formula; system; method; remark; result
otherwise H-covered Ge(110); reaction Si2H6(g) → Si2H5* + H* (dissociative adsorption) at two bonded surface atoms (bare Ge and bare Ge), 1.36 nm² cell; transition-state theory on rev-vdW-DF2//r²SCAN+rVV10; r2SCAN+rVV10 missed its lab check on barriers; "log10 of the rate of crossing the barrier in s⁻¹ (from the gas at 1 Torr, per free site, 300 °C) -2.7; log10 of the rate of crossing the barrier in s⁻¹ (from the gas at 1 Torr, per free site, 400 °C) -2.0; log10 of the rate of crossing the barrier in s⁻¹ (from the gas at 1 Torr, per free site, 500 °C) -1.5; log10 of the rate constant of crossing the barrier in s⁻¹ (from the adsorbed state, 300 °C) 5.0; log10 of the rate constant of crossing the barrier in s⁻¹ (from the adsorbed state, 400 °C) 6.0; log10 of the rate constant of crossing the barrier in s⁻¹ (from the adsorbed state, 500 °C) 6.8"
bare α-quartz SiO2(0001), closed by siloxane bridges; etch step (*O)4Si + HF(g) → (*O)3SiF + *OH (HF breaking the Si-O back bond), cell area 1.44 nm²; transition-state theory on r²SCAN+rVV10; "this method missed its lab check on barriers; a higher saddle may lie on the way"; "log10 of the rate of crossing the barrier in s⁻¹ (from the gas at 1 Torr, per free site, 25 °C) -23.5; log10 of the rate of crossing the barrier in s⁻¹ (from the gas at 1 Torr, per free site, 250 °C) -12.6; log10 of the rate of crossing the barrier in s⁻¹ (from the gas at 1 Torr, per free site, 600 °C) -6.7; log10 of the rate constant of crossing the barrier in s⁻¹ (from the adsorbed state, 25 °C) -18.2; log10 of the rate constant of crossing the barrier in s⁻¹ (from the adsorbed state, 250 °C) -5.8"
H-terminated Si(111) with one H per top-layer Si atom; etch step (*Si)SiH2F + HF(g) → *SiH + SiH2F2(g) (HF breaking the last Si-Si back bond), cell area 1.15 nm²; transition-state theory on RPBE//r²SCAN+rVV10; r2SCAN+rVV10 missed its lab check on barriers; "log10 of the rate of crossing the barrier in s⁻¹ (from the gas at 1 Torr, per free site, 25 °C) -20.6; log10 of the rate of crossing the barrier in s⁻¹ (from the gas at 1 Torr, per free site, 250 °C) -10.7; log10 of the rate of crossing the barrier in s⁻¹ (from the gas at 1 Torr, per free site, 600 °C) -5.3"
otherwise H-covered 4H-SiC(11-20); "reaction SiH2Cl2(g) → SiHCl2* + H* (dissociative adsorption; SiHCl2 goes to the C atom and H to the Si atom) at two bonded surface atoms (bare Si and bare C), surface supercell of 1.07 nm²"; transition-state theory on RPBE//r²SCAN+rVV10; r2SCAN+rVV10 missed its lab check on barriers; "log10 of the rate of crossing the barrier in s⁻¹ (from the gas at 1 Torr, per free site, 1100 °C) -0.8; log10 of the rate of crossing the barrier in s⁻¹ (from the gas at 1 Torr, per free site, 1350 °C) -0.4; log10 of the rate of crossing the barrier in s⁻¹ (from the gas at 1 Torr, per free site, 1600 °C) -0.1"